## gas-phase electron-impact dissociative ionization Si2H5 + e⁻ → H⁺ + SiH3SiH + 2e⁻
PBE0-D3(BJ)//ωB97X-D3(BJ) results
remark: not checked against measurements
thermochemical threshold at 0 K: 16.74 eV

## single Sr atom on freestanding 1H-MoS2 monolayer with two adjacent S vacancies in the top S layer
HSE06+rVV10 on r²SCAN+rVV10 geometries results
remark: not checked against measurements
through-layer migration barrier for an atom landing on the upper face, relative to its landing site: 7.68 eV
out-of-plane diffusion barrier across the sheet from the bottom side, from the landing site: 6.82 eV

## HfF4(100), reaction Hf* + 4 F* + 2 H2(g) → Hf vacancy + HfH2F2(g) + 2 HF(g) at a top Hf atom (originally bonded to 6 F), 1.52 nm² cell
HSE06-D3(BJ)//r²SCAN+rVV10 results
remark: r2SCAN+rVV10 missed its lab check on which materials etch
energy of the overall reaction per atom removed: 7.33 eV

## amorphous indium gallium zinc oxide with an atomic ratio of In:Ga:Zn = 3:1:1, In atom (with a share of the trapped electrons; neighbours O at 2.12, 2.17, 2.19, 2.36 and 2.41 Å; nearest metal In at 3.04 Å; 3.37 Å from the defect) at interstitial H (charge -1; as a hydroxyl; nearest metals In at 2.5 Å, In at 2.6 Å, In at 2.7 Å, Zn at 2.8 Å and In at 2.8 Å)
LAK ΔSCF on r²SCAN geometries results
remark: not checked against measurements; a learned potential made the glass; metals trap two of the electrons, and in HSE06 such forms are almost never as stable as charge +1; includes a lasting rearrangement of the glass; without the cell's charged background, about 0.2 eV higher per unit of positive charge
XPS chemical shift ΔE_b of the In 3d level relative to its mean in the defect-free film: -0.03 eV

## CH2NH2 on the Al/Sc-terminated (111) surface of Al3Sc
rev-vdW-DF2 results
net Bader charge of the adsorbate: -0.65 e
ΔWF on adsorption, 1.16 nm² per adsorbate: -0.65 eV
upper end of the adsorbate's harmonic vibrational spectrum: 3472 cm⁻¹

## gaseous MoCl5(NHMe2)
PBE0-D3(BJ) results
μ: 4.00 D
highest occupied molecular orbital (HOMO) energy: -7.26 eV
computed HOMO-LUMO energy gap: 2.50 eV
ZPVE: 272.0 kJ mol⁻¹
S° at T = 298 K: 498 J/(mol K)
wavenumber of the strongest IR-active mode in the harmonic approximation: 382 cm⁻¹

## GaN (P63mc), H on N's site at the perfect basal screw dislocation, Burgers vector 1/3⟨11-20⟩, line along ⟨11-20⟩, core structure: shuffle set, in the middle of a six-membered ring, one defect per 12.7 Å of line
DFT-r2SCAN results
shortest interatomic distance from H in the bulk crystal (charge state +2): 2.06 Å
Löwdin charge of H in the bulk, charge state +2: -0.15 e

## gas-phase dissociative ionization e⁻ + TaEtCl4 → TaEtCl3 + Cl⁺ + 2 e⁻
r²SCAN-D4//ωB97X-D3(BJ) results
remark: not checked against measurements
thermochemical threshold at 0 K: 17.01 eV

## O/C49-TiSi2(021) (atomic adlayer, Si-terminated substrate, a < c < b), supercell area of 1.36 nm²
RPBE//rev-vdW-DF2 results
remark: not checked against measurements; the surface itself rearranges; may be far too high, as forms that rebuild the surface were set aside
integral formation energy per adsorbate at 14.7 nm⁻², referred to gaseous O2: -3.22 eV
integral formation energy per adsorbate at 16.9 nm⁻², referred to gaseous O2: -3.20 eV

## P42/nmc tetragonal Hf0.5Zr0.5O2, Sc on 6.25% of cation sites, compensating O vacancies on 1.56% of O sites, Hf15Zr15Sc2O63 SQS supercell, one configuration, matched to the polar phase's (001) plane at -1% biaxial strain, own lowest-energy orientation
r²SCAN+rVV10 results
remark: this method missed its lab check
direction-averaged clamped-strain static permittivity: 47.8
clamped out-of-plane static dielectric constant with the c axis lying in the film plane: 64.3
smallest principal value of ε_r^S (static): 18.8
middle eigenvalue of the static dielectric tensor at fixed strain: 58.2
largest principal static dielectric constant at fixed strain: 66.5

## oxygen vacancy (V_O) in the vicinity of the SiO2/Si(111) interface, d = 5.6 Å from interface 2 into a-SiO2, local coordination 2 × Si
DFT-HSE06 results
remark: one site in one model
M_tot (spin) for charge state +1: 1 μB
shortest Si-Si distance across the vacancy in charge state +1: 4.09 Å
highest Hirshfeld atomic spin density, on Si, q = +1: 0.60 μB

## amorphous-phase In2O3, In atom (bonded to 5 O; 3.99 Å from the defect) at interstitial H (charge +1; as a hydroxyl; nearest metals In at 2.7 Å, In at 2.7 Å, In at 2.7 Å, In at 2.8 Å and In at 2.9 Å)
HSE06 on r²SCAN geometries results
remark: such values missed their lab check, which had only other elements; a learned potential made the glass
nuclear quadrupole interaction constant C_Q(¹¹⁵In): -76 MHz

## Lu6Ni2Ga (Immm), r²SCAN geometry, a < b < c setting
DFT-HSE06 results
areal ballistic conductance for transport normal to the (111) plane: 0.217 ×10¹⁵ S/m²

## bare Si(100) p(2×2) surface with tilted dimers, surface Si atom (bonded to 3 Si, and to Cl of the adsorbate; 0.3 Å below the adsorbate-free surface's top heavy atom; one of 2 alike) beside reacted WOCl4 (split into Cl2OW (on Si) and 2 × Cl (on Si)), coverage 0.85 × 10¹⁴ cm⁻²
r²SCAN ΔSCF on r²SCAN+rVV10 geometries results
remark: its lab check passed, but had no case like this; other products may be lower
Si 2p3/2 binding energy (referenced to the vacuum level of the adsorbate-free surface, calibrated to one measured line): 105.13 eV
Si 2p3/2 binding energy shift relative to the substrate peak: 0.89 eV
initial-state contribution to the substrate-referenced silicon 2p3/2 binding-energy shift: 0.66 eV
Si 2p3/2 final-state shift vs. the substrate line: 0.23 eV

## amorphous oxide of In and Ga in the atomic ratio 1:1, In atom (bonded to 6 O; 3.97 Å from the defect) at an O vacancy holding one H (charge +1; as H on metal; the missing O was bonded to 2 In and 1 Ga; nearest metals In at 1.8 Å, In at 2.0 Å, Ga at 2.8 Å, In at 3.6 Å and Ga at 3.7 Å)
DFT-r2SCAN results
remark: not checked against measurements; a learned potential made the glass; includes a lasting rearrangement of the glass; without the cell's charged background, about 0.2 eV higher per unit of positive charge; with the core hole its sign may differ
In 1s XPS binding energy shift (initial-state approximation) referenced to the mean of all In sites in the defect-free film: -0.05 eV
defect-induced initial-state shift in the In 1s binding energy of the same atom: -0.61 eV

## reaction of [Hf(OH)4(H2O)2] with NH2OH in water to give [Hf(NH2O)(OH)3(H2O)2] and H2O, ligand, in any protonation state: hydroxylamine
DLPNO-CCSD(T)/CBS//B3LYP-D4 plus ωB97M-V/SMD solvation with no outer waters results
remark: not checked against measurements, and ωB97M-V/SMD's mean absolute error on binding constants is 8.1 log units
log K at 25 °C: 3.1

## bare Cu(111), full inhibitor layer of butylphosphonic acid (bound by BuPO3H2 → PC4H10O3* + ½ H2), 1.48 nm² cell, 5.4 molecules per nm²
rev-vdW-DF2//r²SCAN+rVV10 results
remark: r2SCAN+rVV10 missed its lab check on layers' densities and losses
total reaction energy of the layer divided by its number of molecules: -1.31 eV
re-adsorption reaction energy of the least strongly bound molecule: -1.18 eV

## quartz (silica) (P3_221), silicon–oxygen divacancy (v_{Si}–v_{O}), charge -1, spin 1/2, about C1 symmetry, nucleus: Si with 4 O at 1.60 to 1.62 Å, 6.52 Å from the atom with the most spin
DFT-HSE06 results
spin density integrated over the atom's Voronoi cell: 0.001 electrons
p-projected spin magnetization within the atom's PAW sphere: 0.001 electrons

## amorphous indium gallium zinc oxide with an atomic ratio of In:Ga:Zn = 3:1:2, Ga atom (bonded to 4 O; 3.91 Å from the defect) at an O vacancy holding one H (charge +1; as H on metal; the missing O was bonded to 3 In; nearest metals In at 2.0 Å, In at 2.0 Å, In at 2.2 Å, Ga at 3.5 Å and Zn at 3.7 Å)
LAK on r²SCAN geometries results
remark: such values missed their lab check; a learned potential made the glass
nuclear quadrupole coupling constant C_Q of ⁷¹Ga: -16.9 MHz

## interstitial fluorine in amorphous indium zinc oxide (In:Zn = 1:1), -1 charge state, F as fluoride coordinated to one Zn (2.06 Å) and two In (2.40, 2.46 Å)
DFT-r2SCAN results
remark: a learned potential made the glass
highest harmonic wavenumber of the defect with the host atoms frozen: 288 cm⁻¹
net Bader charge of that fluorine atom: -0.81 e

## amorphous indium gallium zinc oxide with an atomic ratio of In:Ga:Zn = 1:1:4, In atom (bonded to 5 O; 3.75 Å from the defect) at an O vacancy holding one H (charge +1; as H on metal; the missing O was bonded to 4 Zn; nearest metals Zn at 2.1 Å, Zn at 2.3 Å, Zn at 2.4 Å, Zn at 2.6 Å and Zn at 3.3 Å)
DFT-r2SCAN results
remark: not checked against measurements; a learned potential made the glass; includes a lasting rearrangement of the glass; without the cell's charged background, about 0.2 eV higher per unit of positive charge; with the core hole its sign may differ
In 1s XPS binding energy shift (initial-state approximation) referenced to the mean of all In sites in the defect-free film: 0.19 eV
defect-induced initial-state shift in the In 1s binding energy of the same atom: 0.11 eV

## antiparallel bilayer of WSi2N4 in AbBcBbA AcCbCcA stacking, registry given bottom first, anions in caps
rev-vdW-DF2 results
remark: not checked against measurements; sensitive to the choice of valence shells
energy relative to AbBcBbA BaAcAaB stacking: 74.42 meV per unit cell
perpendicular distance between facing atomic planes of neighbouring layers: 3.464 Å

## bilayer of MoSSe (Se-Mo-S from the bottom) on MoSe2 in AbA AcA stacking, sites labeled bottom to top, uppercase for anions and lowercase for cations, strained to the same lattice parameter
rev-vdW-DF2 results
remark: not checked against measurements; sensitive to the choice of valence shells
stacking energy relative to AbA BaB: 73.75 meV per unit cell
perpendicular distance between facing atomic planes of neighbouring layers: 3.760 Å

## the reaction MoCl4* + H* → MoCl3* + HCl* on Mo(110) precovered with 5.3 H per nm², 1.12 nm² cell
harmonic transition-state theory on optB88-vdW//rev-vdW-DF2 results
remark: the same calculation in rev-vdW-DF2 missed its lab check on clean surfaces' barriers; it may split as it lands; no saddle, and the path may rise further; may be too fast, as any rise to the separated fragments isn't counted
log10 of the site-normalized forward rate constant in s⁻¹ at unit coverages, 200 °C: -12.6
log10 of the site-normalized forward rate constant in s⁻¹ at unit coverages, 300 °C: -7.7
log10 of the site-normalized forward rate constant in s⁻¹ at unit coverages, 400 °C: -4.4